First-principles data

compound; space group; case; method; lattice thermal conductivity κ_l parallel to c at T = 300 K from Boltzmann transport calculations with the PBEsol functional [W m⁻¹ K⁻¹]
cubic TaCu3Te4; P-43m, cubic; temperature: 300; DFT-PBEsol; 4.82
ZnGa2GeP4; I-42m; temperature: 300; DFT-PBEsol; 55.41